- gas-phase electron-impact dissociative ionization e + SiH2ClBr → SiH2Br⁺ + Cl + 2e: CCSD(T)//ωB97X-D3(BJ) (remark: not checked against measurements) thermodynamic threshold (T = 0 K) 12.42 eV
- low-cristobalite SiO2(101) carrying 4.9 single (Q³) SiOH groups per 100 Å², reaction O-SiHCl2* + H → O-SiHCl* + HCl (ligand's removal by a hydrogen atom; following O-H* + SiHCl3 → O-SiHCl2* + HCl; the grafted Si is bonded to one O of the surface), in-plane supercell area of 1.63 nm²: r2SCAN+rVV10 (remark: no other adsorption site was searched) change in zero-point energy upon adsorption, before any reaction 0.03 eV
- bare NiAl(110), intact adsorbed Cr(CO)6, coverage 1.08 per nm²: r2SCAN on r2SCAN+rVV10 geometries (remark: at best metastable, as a reacted form is lower) Φ (with adsorbate) 4.94 eV
- substitutional As on Si sites at the (112)[1-10] symmetric tilt grain boundary of C11b-WSi2, area per solute atom of 0.82 nm²: PBEsol (remark: not checked against measurements) Rice-Wang change in work of separation per solute atom, solute at its most stable site on either fracture surface (negative if embrittling) -1.09 eV
- low-density a-InGaZnO4 (ρ = 5.53 g/cm³), In atom (with a share of the trapped electrons; neighbours O at 2.16, 2.22, 2.23 and 2.26 Å; nearest metal Zn at 2.95 Å; 2.74 Å from the defect) at interstitial H (charge -1; as a hydroxyl; nearest metals In at 2.6 Å, In at 2.7 Å, In at 2.9 Å, Ga at 3.1 Å and In at 3.3 Å): LAK on r2SCAN geometries (remark: such values missed their lab check, which had only other elements; a learned potential made the glass; metals trap two of the electrons, and in HSE06 such forms are almost never as stable as charge +1) ¹¹⁵In NMR quadrupolar coupling parameter C_Q 149 MHz, quadrupole asymmetry parameter η 0.52
- reaction Ti(N(CH3)2)3(Cp)* + H* → Ti(N(CH3)2)3* + CpH* on Al-terminated γ-TiAl(110): harmonic transition-state theory on RPBE//rev-vdW-DF2 (remark: may include the slab's own magnetism; the program warned about an electronic state; only an estimate, as no saddle converged) 200 °C forward rate constant per site at unit coverages, log10(k/s⁻¹) -11.0, 300 °C forward rate constant per site at unit coverages, log10(k/s⁻¹) -6.7, 400 °C forward rate constant per site at unit coverages, log10(k/s⁻¹) -3.7, log10 kb (s⁻¹ per site, unit coverages) at 300 °C -8.5
- gas-phase dissociative electron attachment e⁻ + BBr3(SMe2) → BBr2(SMe2) + Br⁻: r2SCAN-D4//ωB97X-D3(BJ) (remark: not checked against measurements) thermodynamic threshold (T = 0 K) 0.42 eV
- bare (0001)-oriented ruthenium surface, ordered monolayer of the alkyne C6H10 (R-C≡CH → RCC* + ½ H2, R = butyl), 4.54 molecules per square nanometre, with 2 in the computational cell: BEEF-vdW on rev-vdW-DF2 geometries (remark: not checked against measurements) ΔE_rxn per molecule (vs uncoated surface + gas, negative if favourable) -2.08 eV, work function of the unfunctionalized surface 5.23 eV
- V_O in a-In2O3, 180-atom model no. 3: r²SCAN (remark: a learned potential made the glass; not checked against measurements) Em (long-range, from the deepest site), q = +2 1.17 eV
- Ir (Fm-3m), Ga substituting for Ir at an intrinsic stacking fault (ISF) on (111): RPBE on r2SCAN geometries (remark: not checked against measurements) segregation energy at the site closest to the fault plane (negative = bound) -0.264 eV
- initially bare Cu(111), after adding 9.1 Cl per nm², one impact of a neutral 25 eV Ar atom, incident along the normal, on a line that passes 0.30 Å from Cu 0.5 Å below the top and 1.30 Å from Cu 2.5 Å below the top, slab at 0 K, at the moment of the greatest force on the projectile: r2SCAN molecular dynamics (remark: one trajectory, not a mean) force experienced by the projectile 67.6 eV/Å, distance between the projectile and the nearest Cu atom 1.39 Å, projectile depth coordinate measured from the host's highest atom (positive into the solid) -0.73 Å, kinetic energy E_kin of the bombarding particle 2.46 eV
- a-Al2O3 with a surface OH coverage of 7.2 per nm², reaction O-H* + Ru(C6H6)(chd) → O-Ru(chd)(C6H6·H)* (Ru(C6H6)(chd) = (benzene)(1,3-cyclohexadiene)ruthenium), A = 1.11 nm² per cell: HSE06-D3(BJ)//r2SCAN+rVV10 (remark: r2SCAN+rVV10 missed its lab check on barriers; a lower path may exist; one patch of a glass that a learned potential made; the slab has a lower form) transition-state energy relative to the separated reactants 1.13 eV